Calculated properties

orthorhombic CuCdCa2O4 (space group Cmmm) was studied in mBEEF (remark: doubtful: it includes the strain energy of another functional's geometry), where its mixing enthalpy with respect to P4/mmm CaCuO2 and P4/mmm CaCdO2 equals -5.767 meV/atom.